Task: estimate the MACE-MPA-0 (machine-learned potential) result for Ti3Se2O4 in C2 (remark: without LO-TO splitting).
Answer: highest-frequency Γ mode without LO–TO splitting 734 1/cm